MgIn2GeO6 in #187 was studied in MACE-MPA-0 (machine-learned potential), where its volume equals 12.3 Å³ per atom.

Within SevenNet-l3i5+D3(BJ) (machine-learned potential), Sc2HfGeO7 in Cmc21 is found to have a volume of 11.8 Å³ per atom.

CuCd4As3 in #187 was studied in DFT (PBEsol), where its volume equals 21.1 Å³ per atom.

LaBiAl2O6 in #132 (-2% biaxial strain in the (001) plane) was studied in DFT (r2SCAN), where its volume equals 10.6 Å³ per atom.

Within DFT (r2SCAN), ScCu2GaO4 in #164 (-1.5% biaxial strain in the (0001) plane) is found to have a volume of 11.5 Å³ per atom.

Within PBE+D3(BJ), MoReS4 in P-6m2 is found to have a volume of 17.0 Å³ per atom.

Sr4BiSb in #65 was studied in PBE+D3(BJ), where its volume equals 37.5 Å³ per atom.

Ni3Au3Sn2 in #166 (+3% biaxial strain in the (10-10) plane) was studied in DFT (r2SCAN), where its volume equals 16.6 Å³ per atom.

Li2FeNiF6 in #2 was studied in PBE+U, where its volume equals 11.1 Å³ per atom.

In2SeS in P-6m2 was studied in PET-MAD-S 1.6+D3(BJ) (machine-learned potential), where its volume equals 27.9 Å³ per atom.

Within DFT (PBEsol), NbSiC2 in #156 is found to have a volume of 12.1 Å³ per atom.

Within DFT (PBE), Fe3Co2Mn in #164 is found to have a volume of 11.5 Å³ per atom.

Within DFT (PBEsol), NbMo3 in #123 is found to have a volume of 15.8 Å³ per atom.

Within DFT (PBEsol), V3GeN in Cmcm (at 2.5 GPa) is found to have a volume of 11.4 Å³ per atom.

AuNiSn2 in #164 was studied in DFT (PBE), where its volume equals 20.2 Å³ per atom.

Within MACE-MPA-0 (machine-learned potential), Sc2Al2As3N in #139 is found to have a volume of 18.0 Å³ per atom.